Simulation summary

When a two-dimensional structure of Ga$_{6}$Te$_{3}$Se$_{2}$S is calculated with r2SCAN meta-GGA (remark: doubtful: it includes the strain energy of another functional's geometry), the mixing enthalpy ΔH$_{mix}$ with respect to Ga$_{2}$TeSe and Ga$_{2}$TeS in the same 2D structure is -1.800 meV per atom. We ran PBE+D4 on a sheet of Ga6Te3SeS2 (remark: doubtful: it includes the strain energy of another functional's geometry) and found that its mixing enthalpy ΔH$_{mix}$ with respect to Ga$_{2}$TeSe and Ga$_{2}$TeS in the same 2D structure is 0.562 meV per atom.